First-principles data

| compound | symmetry | system | method | result |
|---|---|---|---|---|
| tetragonal LaNbSi | P4/nmm | - | r²SCAN | ΔE_f -0.61 eV/atom |
| orthorhombic Fe3GaAl2 | Pmmm | - | r2SCAN + SOC | MAE per unit volume 0.0094 MJ/m³ |
| La6Ru2RhPt | R3 | - | r²SCAN | electric field gradient V_zz at Pt -20.8 ×10²¹ V/m²; quadrupole asymmetry parameter for platinum 0.00 |
| RbCmSe4 | P4/nbm | - | r2SCAN + SOC | MAE per unit volume -0.56 MJ/m³; MCA energy -0.60 meV per magnetic atom |
| rhombohedral Ba3LaScS6 | R-3c | p-type transport | r2SCAN + SOC | peak thermoelectric power factor per relaxation time at room temperature 11 ×10¹⁰ W/(m K² s); peak thermoelectric power factor per relaxation time at 600 K 21 ×10¹⁰ W/(m K² s); peak thermoelectric power factor per relaxation time at 900 K 25 ×10¹⁰ W/(m K² s) |
| tetragonal Cu2Ge | I4/mmm | - | r²SCAN | width of the photon-energy range with hyperbolic dispersion 0.00 eV |
| rhombohedral Y3ZrO6 | R-3 | - | r2SCAN shifted to the HSE06 gap | direct absorption coefficient at 589 nm 3.6 per μm |
| orthorhombic IrPdSi | Pnma | Ir-193 Moessbauer spectrometry | r²SCAN | quadrupole splitting ΔE_Q of Ir 0.42 mm/s; electric field gradient V_zz at Ir 2.71 ×10²¹ V/m²; quadrupole asymmetry parameter for iridium 0.30 |
| monoclinic SnNS | P2_1/c | - | r2SCAN + SOC | intrinsic Seebeck coefficient at 900 K -53 μV K⁻¹ |
| FeB-type LaSi | - | - | r²SCAN | intraband plasma frequency 2.39 eV; rms Fermi velocity ⟨v_F²⟩^(1/2) 2.79 ×10⁵ m/s; electrical resistivity times electron MFP 27.4 ×10⁻¹⁶ Ω m²; smallest principal plasma frequency 1.93 eV; maximum plasma frequency 3.05 eV; figure of merit ρλ along the optimal transport axis 19.5 ×10⁻¹⁶ Ω m² |
| KCl(001)–Pb(001) interface | - | - | r2SCAN+rVV10 | interface distance d_int 3.56 angstrom |
| orthorhombic Ba3Sr2Ag | Immm | - | r²SCAN | NN Ba–Ag separation 3.29 angstrom; NN Ba–Sr separation 4.33 angstrom |
| triclinic Mg2ScCl6 | P-1 | - | r2SCAN+rVV10 shifted to the HSE06 gap | real part of the complex refractive index at 589 nm 1.20 |
| hexagonal YbHgSn | P6_3mc | - | r²SCAN | electric field gradient V_zz at Hg 7.91 ×10²¹ V/m²; quadrupole asymmetry parameter for mercury 0.00; modulus of the mercury nuclear quadrupole coupling e²Qq/h 74.0 MHz; position of the highest-frequency peak in the mercury NQR spectrum 37.0 MHz |
| Mg3Pt2Au | P4/mmm | 197Au Mössbauer spectrum | r²SCAN | quadrupole splitting ΔE_Q of Au 0.95 mm/s; electric field gradient V_zz at Au 9.00 ×10²¹ V/m²; quadrupole asymmetry parameter for gold 0.00 |
| monoclinic Ba8CaAu4 | C2/m | - | r²SCAN | electric field gradient V_zz at Ca -0.56 ×10²¹ V/m²; quadrupole asymmetry parameter for calcium 0.53 |